First-principles data

## Ta2WMoN4 (tantalum tungsten molybdenum nitride) [P2/m], vanadium atom occupying a Ta lattice site (site 2 of 2), 1 out of 8
PET-OMat-S (machine-learned potential) results
energy of substitution: -0.04 eV